Relaxed structures from a DFT study of an adlayer of CO on Si/Ti-terminated Ti5Si3(0001)

They can include metastable forms and reference structures, such as a clean host or a free molecule. Learned potentials proposed many of the starting structures, and made any amorphous part.

A slab (C12O12Si36Ti54, net moment 1.1 μB), relaxed in rev-vdW-DF2 with the first 48 atoms held:
114
Lattice="12.894 0 0 -6.447 11.1665 0 0 0 25" pbc="T T F"
Si 6.447 0.807 6
Si 2.525 1.458 6
Si 10.369 1.458 6
Ti 0 1.858 6
Ti 4.838 2.793 6
Ti 8.056 2.793 6
Si 0 4.529 6
Si 3.922 5.18 6
Si 8.972 5.18 6
Ti 6.447 5.58 6
Ti -1.609 6.515 6
Ti 1.609 6.515 6
Si 6.447 8.251 6
Si -2.525 8.902 6
Si 2.525 8.902 6
Ti 0 9.303 6
Ti -4.838 10.237 6
Ti 4.838 10.237 6
Ti 4.298 0 7.276
Ti 8.596 0 7.276
Ti -2.149 3.722 7.276
Ti 2.149 3.722 7.276
Ti -4.298 7.444 7.276
Ti 4.298 7.444 7.276
Ti 1.609 0.929 8.552
Ti 11.285 0.929 8.552
Ti 6.447 1.864 8.552
Si 3.922 2.264 8.552
Si 8.972 2.264 8.552
Si 0 2.915 8.552
Ti 4.838 4.651 8.552
Ti 8.056 4.651 8.552
Ti 0 5.586 8.552
Si -2.525 5.987 8.552
Si 2.525 5.987 8.552
Si 6.447 6.637 8.552
Ti -1.609 8.373 8.552
Ti 1.609 8.373 8.552
Ti 6.447 9.308 8.552
Si -3.922 9.709 8.552
Si 3.922 9.709 8.552
Si 0 10.36 8.552
Ti 4.298 0 9.829
Ti 8.596 0 9.829
Ti -2.149 3.722 9.829
Ti 2.149 3.722 9.829
Ti -4.298 7.444 9.829
Ti 4.298 7.444 9.829
Ti 4.92 2.819 11.039
Ti 6.445 5.512 11.039
Ti 1.512 6.537 11.037
Ti -0.011 9.237 11.038
Ti -4.938 10.267 11.05
Si 2.57 1.484 11.082
Ti -0.02 1.793 11.05
Ti 7.984 2.805 11.06
Si 3.867 5.208 11.109
Si 9.021 5.202 11.075
Ti -1.535 6.539 11.054
Si -2.588 8.93 11.125
Si 2.564 8.904 11.069
Ti 4.889 10.265 11.103
Si 6.442 0.696 11.225
Si 10.291 1.505 11.205
Si 0.005 4.423 11.247
Si 6.444 8.144 11.239
C 6.433 3.719 12.15
C -0.01 7.432 12.146
C 12.872 0.004 12.163
Ti 4.221 0.034 12.52
Ti 2.241 3.676 12.527
Ti 10.676 3.796 12.534
Ti -4.209 7.366 12.525
Ti 4.192 7.46 12.537
Ti 2.222 11.038 12.489
Si 6.434 6.816 13.416
Ti 1.405 0.831 13.511
Si 9.036 2.163 13.495
Si -0.009 3.084 13.467
Ti 5.021 4.526 13.52
Ti 1.392 8.244 13.527
Ti -1.418 8.259 13.52
Si -0.013 10.527 13.453
Ti 11.445 0.794 13.641
Ti 6.454 2.024 13.588
Ti 7.854 4.487 13.556
Ti 0.002 5.744 13.613
Ti 6.469 9.468 13.597
Si -3.771 9.576 13.805
Si 2.642 5.869 13.873
Si 3.835 9.582 13.923
Si 3.795 2.154 13.953
Si -2.652 5.881 13.985
O 0.141 0.099 14.649
O -0.007 7.604 14.648
O 6.425 3.935 14.665
C 3.917 10.717 15.343
C 6.934 1.277 15.519
C 6.477 8.605 15.543
C -0.015 4.908 15.556
C -3.491 9.643 15.625
C 2.976 5.689 15.679
O 10.681 0.599 15.835
C 3.711 2.098 15.789
C -2.895 6.148 15.787
O 7.196 0.914 16.578
O -0.029 4.505 16.635
O 6.478 8.189 16.615
O 3.142 5.565 16.817
O -3.319 9.738 16.766
O 3.724 2.063 16.944
O -3.019 6.436 16.899
O 9.397 3.307 17.104
C 9.878 2.799 17.998

A slab (C12O12Si36Ti54, net moment 1.1 μB), relaxed in rev-vdW-DF2 with the first 48 atoms held:
114
Lattice="12.894 0 0 -6.447 11.1665 0 0 0 25" pbc="T T F"
Si 6.447 0.807 6
Si 2.525 1.458 6
Si 10.369 1.458 6
Ti 0 1.858 6
Ti 4.838 2.793 6
Ti 8.056 2.793 6
Si 0 4.529 6
Si 3.922 5.18 6
Si 8.972 5.18 6
Ti 6.447 5.58 6
Ti -1.609 6.515 6
Ti 1.609 6.515 6
Si 6.447 8.251 6
Si -2.525 8.902 6
Si 2.525 8.902 6
Ti 0 9.303 6
Ti -4.838 10.237 6
Ti 4.838 10.237 6
Ti 4.298 0 7.276
Ti 8.596 0 7.276
Ti -2.149 3.722 7.276
Ti 2.149 3.722 7.276
Ti -4.298 7.444 7.276
Ti 4.298 7.444 7.276
Ti 1.609 0.929 8.552
Ti 11.285 0.929 8.552
Ti 6.447 1.864 8.552
Si 3.922 2.264 8.552
Si 8.972 2.264 8.552
Si 0 2.915 8.552
Ti 4.838 4.651 8.552
Ti 8.056 4.651 8.552
Ti 0 5.586 8.552
Si -2.525 5.987 8.552
Si 2.525 5.987 8.552
Si 6.447 6.637 8.552
Ti -1.609 8.373 8.552
Ti 1.609 8.373 8.552
Ti 6.447 9.308 8.552
Si -3.922 9.709 8.552
Si 3.922 9.709 8.552
Si 0 10.36 8.552
Ti 4.298 0 9.829
Ti 8.596 0 9.829
Ti -2.149 3.722 9.829
Ti 2.149 3.722 9.829
Ti -4.298 7.444 9.829
Ti 4.298 7.444 9.829
Ti 4.927 2.819 11.046
Ti 6.458 5.512 11.036
Ti -1.525 6.556 11.046
Ti 1.543 6.563 11.048
Ti 0.013 9.242 11.036
Ti -4.926 10.258 11.033
Si 2.576 1.482 11.111
Si 10.325 1.478 11.075
Ti 0.002 1.799 11.078
Ti 7.984 2.82 11.051
Si 3.878 5.188 11.069
Si 9.036 5.202 11.128
Si -2.574 8.929 11.085
Ti 4.9 10.242 11.068
Si 6.44 0.705 11.244
Si 0.004 4.463 11.195
Si 6.446 8.133 11.238
Si 2.606 8.941 11.175
C 6.457 3.713 12.144
C -6.44 11.158 12.139
C 0.006 7.436 12.152
Ti 8.67 0.064 12.525
Ti 10.681 3.65 12.518
Ti 2.225 3.754 12.517
Ti 4.203 7.306 12.528
Ti -4.219 7.46 12.52
Ti -2.249 11.107 12.528
Si 6.462 6.801 13.444
Si 0.005 10.555 13.429
Ti 11.454 0.733 13.517
Ti 1.441 0.76 13.504
Ti 5.045 4.528 13.514
Ti 7.876 4.538 13.52
Ti -1.413 8.277 13.51
Ti 1.434 8.277 13.519
Ti 6.456 2.035 13.612
Ti 0.006 5.777 13.624
Ti 6.43 9.46 13.597
Si 3.831 9.583 13.551
Si 0.015 3.121 13.679
Si 3.789 2.156 13.842
Si -2.624 5.868 13.82
Si 9.106 2.171 13.964
Si 2.622 5.876 13.987
Si -3.795 9.579 13.951
O 0.01 0.141 14.626
O 6.45 3.886 14.641
O 0.001 7.707 14.646
C 0.181 2.65 15.46
C 5.953 8.693 15.524
C 6.511 1.203 15.558
C -3.133 5.873 15.594
C 3.551 1.968 15.66
C -0.133 5.429 15.698
C 9.495 2.217 15.762
C 2.944 5.603 15.783
C -3.664 9.483 15.784
O 6.547 0.8 16.636
O 0.317 2.427 16.588
O 5.685 8.32 16.578
O 9.424 5.933 16.7
O 3.441 1.84 16.805
O -0.207 5.372 16.844
O 9.75 2.338 16.884
O 3.084 5.41 16.914
O -3.651 9.415 16.939

A slab (C12O12Si36Ti54, net moment 1.1 μB), relaxed in rev-vdW-DF2 with the first 48 atoms held:
114
Lattice="12.894 0 0 -6.447 11.1665 0 0 0 25" pbc="T T F"
Si 6.447 0.807 6
Si 2.525 1.458 6
Si 10.369 1.458 6
Ti 0 1.858 6
Ti 4.838 2.793 6
Ti 8.056 2.793 6
Si 0 4.529 6
Si 3.922 5.18 6
Si 8.972 5.18 6
Ti 6.447 5.58 6
Ti -1.609 6.515 6
Ti 1.609 6.515 6
Si 6.447 8.251 6
Si -2.525 8.902 6
Si 2.525 8.902 6
Ti 0 9.303 6
Ti -4.838 10.237 6
Ti 4.838 10.237 6
Ti 4.298 0 7.276
Ti 8.596 0 7.276
Ti -2.149 3.722 7.276
Ti 2.149 3.722 7.276
Ti -4.298 7.444 7.276
Ti 4.298 7.444 7.276
Ti 1.609 0.929 8.552
Ti 11.285 0.929 8.552
Ti 6.447 1.864 8.552
Si 3.922 2.264 8.552
Si 8.972 2.264 8.552
Si 0 2.915 8.552
Ti 4.838 4.651 8.552
Ti 8.056 4.651 8.552
Ti 0 5.586 8.552
Si -2.525 5.987 8.552
Si 2.525 5.987 8.552
Si 6.447 6.637 8.552
Ti -1.609 8.373 8.552
Ti 1.609 8.373 8.552
Ti 6.447 9.308 8.552
Si -3.922 9.709 8.552
Si 3.922 9.709 8.552
Si 0 10.36 8.552
Ti 4.298 0 9.829
Ti 8.596 0 9.829
Ti -2.149 3.722 9.829
Ti 2.149 3.722 9.829
Ti -4.298 7.444 9.829
Ti 4.298 7.444 9.829
Ti 0.001 1.798 11.038
Ti 4.922 2.817 11.049
Ti 7.973 2.816 11.048
Ti 6.448 5.519 11.038
Ti -1.524 6.539 11.048
Ti 1.526 6.538 11.05
Ti 0.001 9.242 11.038
Ti -4.922 10.261 11.047
Ti 4.923 10.261 11.049
Si 2.577 1.479 11.107
Si 10.318 1.479 11.101
Si 3.871 5.201 11.099
Si 9.024 5.201 11.106
Si -2.576 8.924 11.101
Si 2.577 8.924 11.105
Si 6.446 0.698 11.248
Si -0.001 4.421 11.248
Si 6.447 8.143 11.249
C 6.449 3.715 12.145
C 0 7.437 12.145
C 6.448 11.16 12.145
Ti 2.238 3.699 12.524
Ti 10.654 3.685 12.527
Ti -4.208 7.417 12.525
Ti 4.207 7.407 12.524
Ti -2.24 11.129 12.528
Ti 2.238 11.141 12.524
Si 0.001 3.088 13.442
Si 6.448 6.81 13.441
Si 0.002 10.534 13.441
Ti 1.412 0.808 13.522
Ti 11.482 0.81 13.52
Ti 5.036 4.532 13.519
Ti 7.861 4.53 13.522
Ti -1.413 8.253 13.52
Ti 1.413 8.254 13.521
Ti 6.447 2.022 13.606
Ti 0.001 5.744 13.606
Ti 6.448 9.466 13.609
Si 3.806 2.139 13.888
Si 9.089 2.142 13.906
Si -2.642 5.863 13.892
Si 2.64 5.863 13.905
Si -3.805 9.587 13.906
Si 3.805 9.586 13.888
O -0.001 0.165 14.643
O 6.445 3.891 14.643
O 0 7.615 14.643
C 6.398 1.189 15.55
C 0.024 4.911 15.55
C 6.434 8.628 15.55
C 9.38 2.008 15.721
C 3.462 2.203 15.698
C -2.946 5.78 15.707
C 2.967 5.89 15.718
C -3.484 9.44 15.714
C 3.479 9.507 15.7
O 6.367 0.782 16.627
O 0.039 4.503 16.627
O 6.426 8.217 16.626
O 3.253 2.309 16.83
O 3.296 9.473 16.841
O 9.527 1.919 16.865
O -3.11 5.744 16.852
O 3.159 5.961 16.857
O -3.313 9.341 16.854

A slab (C14O14Si36Ti54, net moment 1.1 μB), relaxed in rev-vdW-DF2 with the first 48 atoms held:
118
Lattice="12.894 0 0 -6.447 11.1665 0 0 0 25" pbc="T T F"
Si 6.447 0.807 6
Si 2.525 1.458 6
Si 10.369 1.458 6
Ti 0 1.858 6
Ti 4.838 2.793 6
Ti 8.056 2.793 6
Si 0 4.529 6
Si 3.922 5.18 6
Si 8.972 5.18 6
Ti 6.447 5.58 6
Ti -1.609 6.515 6
Ti 1.609 6.515 6
Si 6.447 8.251 6
Si -2.525 8.902 6
Si 2.525 8.902 6
Ti 0 9.303 6
Ti -4.838 10.237 6
Ti 4.838 10.237 6
Ti 4.298 0 7.276
Ti 8.596 0 7.276
Ti -2.149 3.722 7.276
Ti 2.149 3.722 7.276
Ti -4.298 7.444 7.276
Ti 4.298 7.444 7.276
Ti 1.609 0.929 8.552
Ti 11.285 0.929 8.552
Ti 6.447 1.864 8.552
Si 3.922 2.264 8.552
Si 8.972 2.264 8.552
Si 0 2.915 8.552
Ti 4.838 4.651 8.552
Ti 8.056 4.651 8.552
Ti 0 5.586 8.552
Si -2.525 5.987 8.552
Si 2.525 5.987 8.552
Si 6.447 6.637 8.552
Ti -1.609 8.373 8.552
Ti 1.609 8.373 8.552
Ti 6.447 9.308 8.552
Si -3.922 9.709 8.552
Si 3.922 9.709 8.552
Si 0 10.36 8.552
Ti 4.298 0 9.829
Ti 8.596 0 9.829
Ti -2.149 3.722 9.829
Ti 2.149 3.722 9.829
Ti -4.298 7.444 9.829
Ti 4.298 7.444 9.829
Ti 4.861 2.813 11.029
Ti 6.447 5.552 11.041
Si 2.576 1.489 11.097
Ti -0.014 1.791 11.121
Ti 8.024 2.814 11.052
Si 0.004 4.459 11.132
Si 3.891 5.198 11.137
Ti -1.538 6.561 11.075
Ti 1.548 6.563 11.1
Si 6.45 8.188 11.118
Si -2.606 8.944 11.144
Ti 0.006 9.237 11.107
Ti -4.918 10.285 11.077
Ti 4.89 10.288 11.123
Si 6.434 0.771 11.159
Si 10.28 1.516 11.181
Si 9.014 5.21 11.152
Si 2.611 8.943 11.165
C 12.872 0.015 12.195
C 0.019 7.458 12.18
Ti 2.172 3.682 12.446
Ti 4.234 0.028 12.47
Ti 8.578 0.001 12.456
Ti -2.134 3.761 12.473
Ti 4.355 7.427 12.472
Ti 8.565 7.459 12.493
Si 9.065 2.216 13.461
Si 0.028 3.052 13.52
Si 2.597 5.928 13.489
Si 3.8 9.625 13.525
Si -0.042 10.491 13.492
Ti 1.431 0.851 13.619
Si 3.92 2.264 13.57
Ti 0.023 5.792 13.615
Si -2.608 5.952 13.564
Si 6.455 6.621 13.589
Ti -1.458 8.274 13.586
Ti 6.45 9.506 13.617
Si -3.841 9.659 13.56
Ti 6.463 1.904 13.654
Ti 4.83 4.629 13.674
Ti 8.077 4.633 13.653
Ti 11.405 0.859 13.775
Ti 1.47 8.324 13.765
C 6.255 3.893 14.735
O -0.083 7.41 14.696
O -6.36 11.122 14.709
C 5.519 1.081 15.32
C 11.368 2.281 15.315
O 7.212 3.318 15.292
C 8.45 5.805 15.339
C 2.678 7.69 15.35
C 1.113 9.6 15.393
C 4.061 11.117 15.447
C 1.95 1.601 15.591
C 4.024 4.615 15.587
C 0.539 5.014 15.552
C 6.274 8.628 15.607
C -2.196 8.757 15.566
O 5.059 0.693 16.31
O -1.624 2.907 16.284
O 8.608 6.362 16.343
O 3.235 7.474 16.34
O 0.987 10.086 16.434
O 3.747 10.775 16.504
O 0.787 4.697 16.624
O -2.511 8.962 16.647
O 2.136 1.942 16.667
O 3.687 4.55 16.684
O 6.189 8.264 16.687

A slab (C14O14Si36Ti54, net moment 1.1 μB), relaxed in rev-vdW-DF2 with the first 48 atoms held:
118
Lattice="12.894 0 0 -6.447 11.1665 0 0 0 25" pbc="T T F"
Si 6.447 0.807 6
Si 2.525 1.458 6
Si 10.369 1.458 6
Ti 0 1.858 6
Ti 4.838 2.793 6
Ti 8.056 2.793 6
Si 0 4.529 6
Si 3.922 5.18 6
Si 8.972 5.18 6
Ti 6.447 5.58 6
Ti -1.609 6.515 6
Ti 1.609 6.515 6
Si 6.447 8.251 6
Si -2.525 8.902 6
Si 2.525 8.902 6
Ti 0 9.303 6
Ti -4.838 10.237 6
Ti 4.838 10.237 6
Ti 4.298 0 7.276
Ti 8.596 0 7.276
Ti -2.149 3.722 7.276
Ti 2.149 3.722 7.276
Ti -4.298 7.444 7.276
Ti 4.298 7.444 7.276
Ti 1.609 0.929 8.552
Ti 11.285 0.929 8.552
Ti 6.447 1.864 8.552
Si 3.922 2.264 8.552
Si 8.972 2.264 8.552
Si 0 2.915 8.552
Ti 4.838 4.651 8.552
Ti 8.056 4.651 8.552
Ti 0 5.586 8.552
Si -2.525 5.987 8.552
Si 2.525 5.987 8.552
Si 6.447 6.637 8.552
Ti -1.609 8.373 8.552
Ti 1.609 8.373 8.552
Ti 6.447 9.308 8.552
Si -3.922 9.709 8.552
Si 3.922 9.709 8.552
Si 0 10.36 8.552
Ti 4.298 0 9.829
Ti 8.596 0 9.829
Ti -2.149 3.722 9.829
Ti 2.149 3.722 9.829
Ti -4.298 7.444 9.829
Ti 4.298 7.444 9.829
Si 2.572 1.471 11.044
Ti -0.002 1.769 11.023
Ti 6.454 5.508 11.045
Ti 4.915 10.257 11.037
Si 10.32 1.456 11.066
Ti 4.925 2.837 11.051
Ti 7.998 2.828 11.099
Ti -1.536 6.528 11.145
Ti 1.529 6.525 11.077
Si -2.585 8.945 11.141
Si 2.566 8.938 11.066
Ti -0.011 9.232 11.084
Ti -4.91 10.248 11.093
Si 6.454 0.721 11.22
Si 0.008 4.392 11.231
Si 3.849 5.223 11.166
Si 9.039 5.217 11.184
Si 6.434 8.149 11.194
C 6.433 11.148 12.141
C 6.458 3.723 12.174
C 0 7.449 12.224
Ti 8.703 0.003 12.528
Ti 4.213 0.104 12.505
Ti 2.261 3.559 12.498
Ti 10.67 3.571 12.47
Ti -4.289 7.476 12.496
Ti 4.229 7.561 12.519
Si -2.646 5.852 13.424
Si 2.684 5.864 13.422
Si -0.004 10.529 13.432
Ti 1.364 0.826 13.518
Ti 11.468 0.787 13.523
Si 0.001 3.046 13.464
Ti 5.024 4.559 13.521
Si 6.42 6.796 13.48
Ti 6.418 2.024 13.609
Ti 1.384 8.229 13.574
Ti 6.368 9.452 13.583
Ti 7.875 4.532 13.653
Ti 0.045 5.682 13.739
Ti -1.467 8.27 13.786
Si -3.773 9.641 13.771
Si 9.039 2.156 13.892
Si 3.768 2.144 14.028
Si 3.749 9.633 13.987
O 0.004 0.126 14.642
O 6.287 3.813 14.653
O 0.21 7.474 14.775
C 1.38 5.065 15.228
C -1.047 4.924 15.338
C 8.934 3.261 15.355
C -2.574 7.439 15.36
C -1.211 9.543 15.421
C 6.205 8.558 15.497
C 6.716 1.372 15.613
C -4.069 10.004 15.557
O 8.585 4.302 15.831
C 3.406 9.806 15.798
C 3.626 2.033 15.859
O 1.914 4.725 16.204
O -1.479 4.506 16.326
O -3.111 7.141 16.341
O -1.136 10.039 16.464
O 6.095 8.136 16.564
O 6.918 1.135 16.716
O -4.2 10.231 16.682
O 3.208 10.047 16.908
O 3.604 1.965 17.01
C 0.295 7.318 17.864
O 1.372 7.659 17.965

A slab (C14O14Si36Ti54, net moment 1 μB), relaxed in rev-vdW-DF2 with the first 48 atoms held:
118
Lattice="12.894 0 0 -6.447 11.1665 0 0 0 25" pbc="T T F"
Si 6.447 0.807 6
Si 2.525 1.458 6
Si 10.369 1.458 6
Ti 0 1.858 6
Ti 4.838 2.793 6
Ti 8.056 2.793 6
Si 0 4.529 6
Si 3.922 5.18 6
Si 8.972 5.18 6
Ti 6.447 5.58 6
Ti -1.609 6.515 6
Ti 1.609 6.515 6
Si 6.447 8.251 6
Si -2.525 8.902 6
Si 2.525 8.902 6
Ti 0 9.303 6
Ti -4.838 10.237 6
Ti 4.838 10.237 6
Ti 4.298 0 7.276
Ti 8.596 0 7.276
Ti -2.149 3.722 7.276
Ti 2.149 3.722 7.276
Ti -4.298 7.444 7.276
Ti 4.298 7.444 7.276
Ti 1.609 0.929 8.552
Ti 11.285 0.929 8.552
Ti 6.447 1.864 8.552
Si 3.922 2.264 8.552
Si 8.972 2.264 8.552
Si 0 2.915 8.552
Ti 4.838 4.651 8.552
Ti 8.056 4.651 8.552
Ti 0 5.586 8.552
Si -2.525 5.987 8.552
Si 2.525 5.987 8.552
Si 6.447 6.637 8.552
Ti -1.609 8.373 8.552
Ti 1.609 8.373 8.552
Ti 6.447 9.308 8.552
Si -3.922 9.709 8.552
Si 3.922 9.709 8.552
Si 0 10.36 8.552
Ti 4.298 0 9.829
Ti 8.596 0 9.829
Ti -2.149 3.722 9.829
Ti 2.149 3.722 9.829
Ti -4.298 7.444 9.829
Ti 4.298 7.444 9.829
Ti 0.021 1.764 11.029
Ti 7.964 2.831 11.037
Ti 6.435 5.512 11.036
Si -2.551 8.911 11.029
Si 10.324 1.484 11.056
Ti 4.884 2.818 11.079
Si 9.024 5.215 11.123
Ti -1.514 6.53 11.079
Si 2.596 8.949 11.142
Ti 0.023 9.219 11.064
Ti -4.886 10.256 11.094
Ti 4.924 10.261 11.08
Si 6.446 0.712 11.189
Si 2.594 1.473 11.15
Si -0.014 4.397 11.233
Si 3.855 5.223 11.176
Ti 1.545 6.526 11.172
Si 6.46 8.157 11.172
C 6.439 3.718 12.153
C 0 7.429 12.22
C -6.415 11.157 12.159
Ti 8.67 0.095 12.5
Ti 10.619 3.621 12.522
Ti 2.185 3.654 12.475
Ti 4.307 7.497 12.503
Ti -4.212 7.574 12.484
Ti -2.229 11.043 12.465
Si 0.006 10.511 13.43
Ti 11.523 0.84 13.505
Si 3.88 2.162 13.526
Si 0.003 3.012 13.459
Ti 7.852 4.536 13.503
Si 2.681 5.884 13.472
Si 6.492 6.763 13.46
Ti 6.419 2.017 13.595
Ti 5.049 4.539 13.642
Ti -1.369 8.251 13.556
Ti 6.487 9.441 13.571
Ti 1.456 0.775 13.652
Si -2.733 5.893 13.674
Ti -0.002 5.645 13.763
Ti 1.45 8.29 13.791
Si 3.743 9.646 13.79
Si -3.799 9.616 13.944
Si 9.137 2.13 14.01
O 12.735 0.028 14.64
O 6.6 3.749 14.646
O -0.228 7.43 14.764
C -1.017 4.603 15.243
C 1.29 4.97 15.25
C -3.093 6.337 15.432
C 2.532 7.559 15.405
C 1.103 9.6 15.387
C -3.928 10.733 15.394
C 5.719 1.368 15.496
C 6.585 8.51 15.491
C 3.988 10.059 15.583
O 2.162 0.626 15.831
C 9.031 2.115 15.842
O 4.654 4.847 15.982
O -1.426 4.059 16.189
O 1.78 4.551 16.219
O 3.038 7.302 16.417
O 0.987 10.137 16.408
O 5.333 1.103 16.546
O -3.425 6.675 16.487
O 6.643 8.069 16.553
O 4.074 10.32 16.702
O 8.899 2.117 16.988
C 4.677 4.88 17.122

A slab (C14O14Si36Ti54, net moment 1.1 μB), relaxed in rev-vdW-DF2 with the first 48 atoms held:
118
Lattice="12.894 0 0 -6.447 11.1665 0 0 0 25" pbc="T T F"
Si 6.447 0.807 6
Si 2.525 1.458 6
Si 10.369 1.458 6
Ti 0 1.858 6
Ti 4.838 2.793 6
Ti 8.056 2.793 6
Si 0 4.529 6
Si 3.922 5.18 6
Si 8.972 5.18 6
Ti 6.447 5.58 6
Ti -1.609 6.515 6
Ti 1.609 6.515 6
Si 6.447 8.251 6
Si -2.525 8.902 6
Si 2.525 8.902 6
Ti 0 9.303 6
Ti -4.838 10.237 6
Ti 4.838 10.237 6
Ti 4.298 0 7.276
Ti 8.596 0 7.276
Ti -2.149 3.722 7.276
Ti 2.149 3.722 7.276
Ti -4.298 7.444 7.276
Ti 4.298 7.444 7.276
Ti 1.609 0.929 8.552
Ti 11.285 0.929 8.552
Ti 6.447 1.864 8.552
Si 3.922 2.264 8.552
Si 8.972 2.264 8.552
Si 0 2.915 8.552
Ti 4.838 4.651 8.552
Ti 8.056 4.651 8.552
Ti 0 5.586 8.552
Si -2.525 5.987 8.552
Si 2.525 5.987 8.552
Si 6.447 6.637 8.552
Ti -1.609 8.373 8.552
Ti 1.609 8.373 8.552
Ti 6.447 9.308 8.552
Si -3.922 9.709 8.552
Si 3.922 9.709 8.552
Si 0 10.36 8.552
Ti 4.298 0 9.829
Ti 8.596 0 9.829
Ti -2.149 3.722 9.829
Ti 2.149 3.722 9.829
Ti -4.298 7.444 9.829
Ti 4.298 7.444 9.829
Ti -0.01 1.798 11.041
Ti 4.909 2.818 11.046
Ti 6.436 5.5 11.022
Ti 1.521 6.543 11.036
Si 2.566 1.483 11.065
Ti 7.977 2.81 11.08
Si 3.861 5.207 11.121
Si 9.01 5.199 11.059
Ti -1.532 6.541 11.078
Si 2.569 8.923 11.075
Ti -0.006 9.237 11.057
Ti -4.915 10.253 11.08
Ti 4.916 10.262 11.064
Si 6.44 0.702 11.217
Si 10.313 1.492 11.154
Si 0 4.432 11.221
Si 6.444 8.131 11.222
Si -2.581 8.929 11.159
C 12.876 0.001 12.138
C 6.433 3.708 12.142
C -0.004 7.433 12.147
Ti 4.213 0.07 12.516
Ti 2.225 3.662 12.512
Ti 10.653 3.807 12.517
Ti -4.198 7.318 12.526
Ti 4.199 7.47 12.524
Ti 2.217 11.106 12.512
Si 6.437 6.8 13.423
Ti 1.394 0.833 13.491
Si -0.024 3.045 13.47
Ti 5.02 4.525 13.52
Ti 7.832 4.545 13.509
Ti 1.431 8.261 13.499
Si -0.016 10.504 13.498
Ti 11.465 0.865 13.601
Ti 6.386 2.007 13.58
Ti 0.021 5.725 13.596
Ti -1.401 8.3 13.607
Ti 6.394 9.453 13.575
Si -3.756 9.551 13.728
Si 9.098 2.152 13.767
Si 2.688 5.84 13.836
Si 3.779 2.167 13.969
Si -2.612 5.898 14.023
Si 3.797 9.632 13.953
O 6.446 3.893 14.637
O 0.202 7.44 14.634
O -6.271 11.149 14.626
C 6.155 8.492 15.446
C 6.246 1.194 15.521
C 8.838 2.566 15.541
C 0.089 4.878 15.538
C -4.081 9.794 15.532
C 11.462 1.575 15.602
C -1.427 8.961 15.621
C 3 5.804 15.652
C 3.308 2.126 15.755
C -2.838 5.939 15.848
C 3.382 9.708 15.751
O 6.011 8.035 16.497
O 6.164 0.818 16.608
O 8.695 2.896 16.643
O 0.136 4.495 16.622
O 11.581 1.868 16.706
O -1.315 9.215 16.735
O -4.237 9.977 16.663
O 3.198 5.825 16.792
O 2.999 2.168 16.867
O 3.11 9.843 16.865
O -2.939 6.025 16.995

A slab (C18O18Si36Ti54, net moment 1 μB), relaxed in rev-vdW-DF2 with the first 48 atoms held:
126
Lattice="12.894 0 0 -6.447 11.1665 0 0 0 25" pbc="T T F"
Si 6.447 0.807 6
Si 2.525 1.458 6
Si 10.369 1.458 6
Ti 0 1.858 6
Ti 4.838 2.793 6
Ti 8.056 2.793 6
Si 0 4.529 6
Si 3.922 5.18 6
Si 8.972 5.18 6
Ti 6.447 5.58 6
Ti -1.609 6.515 6
Ti 1.609 6.515 6
Si 6.447 8.251 6
Si -2.525 8.902 6
Si 2.525 8.902 6
Ti 0 9.303 6
Ti -4.838 10.237 6
Ti 4.838 10.237 6
Ti 4.298 0 7.276
Ti 8.596 0 7.276
Ti -2.149 3.722 7.276
Ti 2.149 3.722 7.276
Ti -4.298 7.444 7.276
Ti 4.298 7.444 7.276
Ti 1.609 0.929 8.552
Ti 11.285 0.929 8.552
Ti 6.447 1.864 8.552
Si 3.922 2.264 8.552
Si 8.972 2.264 8.552
Si 0 2.915 8.552
Ti 4.838 4.651 8.552
Ti 8.056 4.651 8.552
Ti 0 5.586 8.552
Si -2.525 5.987 8.552
Si 2.525 5.987 8.552
Si 6.447 6.637 8.552
Ti -1.609 8.373 8.552
Ti 1.609 8.373 8.552
Ti 6.447 9.308 8.552
Si -3.922 9.709 8.552
Si 3.922 9.709 8.552
Si 0 10.36 8.552
Ti 4.298 0 9.829
Ti 8.596 0 9.829
Ti -2.149 3.722 9.829
Ti 2.149 3.722 9.829
Ti -4.298 7.444 9.829
Ti 4.298 7.444 9.829
Si 6.439 0.711 11.146
Si 2.596 1.495 11.142
Si 10.29 1.493 11.118
Ti -0.005 1.78 11.132
Ti 4.904 2.837 11.139
Ti 7.989 2.821 11.126
Si -0.001 4.439 11.13
Si 3.842 5.228 11.132
Ti 6.439 5.511 11.099
Ti -1.543 6.542 11.116
Si -2.594 8.921 11.095
Si 2.59 8.947 11.112
Ti 0.005 9.215 11.112
Ti -4.89 10.274 11.097
Ti 4.898 10.276 11.126
Si 9.036 5.24 11.151
Ti 1.541 6.555 11.16
Si 6.47 8.175 11.154
C 12.879 0.013 12.202
C 6.451 3.716 12.214
C 0.009 7.447 12.225
Ti 2.139 3.723 12.44
Ti 10.728 3.685 12.42
Ti 4.279 7.485 12.416
Ti -2.171 11.103 12.442
Ti 2.153 11.16 12.429
Ti -4.268 7.486 12.616
Si 3.777 2.166 13.439
Si 6.402 6.79 13.412
Si 0 3.075 13.531
Si -2.625 5.852 13.452
Si 2.683 5.907 13.508
Si 0.003 10.496 13.514
Ti 1.437 0.853 13.636
Si 9.081 2.18 13.552
Ti 7.914 4.494 13.607
Ti -1.415 8.312 13.599
Ti 6.425 9.53 13.613
Si 3.804 9.646 13.554
Si -3.863 9.738 13.633
Ti 6.445 1.97 13.738
Ti 4.99 4.59 13.73
Ti -0.027 5.747 13.741
Ti 11.377 0.865 13.762
Ti 1.486 8.322 13.762
O 0.019 0.019 14.706
O 6.476 3.708 14.73
C 8.615 7.34 14.662
O -0.044 7.479 14.749
C 5.233 1.227 15.26
C 5.52 5.844 15.33
C 7.632 1.577 15.414
C 11.455 2.203 15.368
C 0.967 5.047 15.434
C -1.362 5.621 15.358
C 2.67 7.662 15.353
C 1.092 9.527 15.435
C 4.006 11.111 15.4
C 4.054 3.923 15.47
C 8.664 4.341 15.626
C -1.974 9.034 15.577
C 1.756 1.459 15.693
C 6.216 9.005 15.724
O 8.586 7.271 15.836
O 4.744 0.864 16.246
O -1.445 2.749 16.388
O -1.785 5.694 16.435
O 5.781 6.221 16.394
O 3.189 7.443 16.363
O 8.051 1.447 16.481
O 3.764 3.66 16.549
O 1.31 4.738 16.489
O 0.903 9.923 16.503
O 3.684 10.768 16.458
O 8.857 4.198 16.74
O -2.176 9.306 16.667
O 1.754 1.67 16.813
O 6.113 8.974 16.857
